{"compound": "LuCu4Ga", "space_group": "Cmmm", "method": "PET-OMAD-S (machine-learned potential)", "shear modulus (Hill average) [GPa]": 48.42, "Young's modulus (Hill average) [GPa]": 127.0, "Poisson's ratio (Hill average)": 0.311, "longitudinal speed of sound in a polycrystal [km/s]": 4.293, "transverse speed of sound in a polycrystal [km/s]": 2.249, "elastic Debye temperature [K]": 307.7}
{"compound": "SiGeN2O", "space_group": "P1", "method": "r²SCAN", "calculated smallest direct gap [eV]": 4.344}
{"compound": "D019 Ni3Sn", "method": "vdW-DF-cx", "density of states within about 0.2 eV of the Fermi level [states/eV per atom]": 0.579}
{"compound": "KTlBa2Br6", "space_group": "R3", "method": "rev-vdW-DF2", "lowest optical phonon at the zone centre (negative if imaginary) [cm⁻¹]": 32.87}
{"compound": "RbTlCuAuI4", "space_group": "C2", "system": "+0.5% uniaxial deformation along [100]", "method": "PET-OMat-S (machine-learned potential)", "remark": "without LO-TO splitting", "top optical phonon [cm-1]": 243}
{"compound": "KH2I", "space_group": "Pmmn", "method": "PBEsol+D3(BJ)", "mean electron mass [m_e]": 0.43}
{"compound": "KAg2PTe4", "space_group": "I-42m", "method": "GGA-PBEsol", "energy of formation [eV/atom]": -0.13}
{"compound": "RbAlSi", "space_group": "P63/mmc", "method": "LDA", "bulk modulus [GPa]": 36}
{"compound": "B2AsSb", "space_group": "P-4m2", "method": "r²SCAN", "volume [Å³/atom]": 15.9}
{"compound": "LaPd2Pt2Ag", "space_group": "Imm2", "system": "with the lattice vectors of SrPd2Pt2Ag", "method": "GGA-PBEsol", "mean distance to the nearest neighbour [Å]": 2.811, "mean distance from the La site to its 16 nearest neighbours [Å]": 3.167}
{"compound": "ZrCdNAs", "space_group": "R-3m", "system": "on the lattice of ThCdNAs", "method": "HSE", "remark": "doubtful", "calculated smallest direct gap [eV]": 0.777}
{"compound": "SrZnPtO4", "space_group": "P2/m", "method": "MACE-MPA-0 (machine-learned potential)", "energy of formation [eV/atom]": -1.61}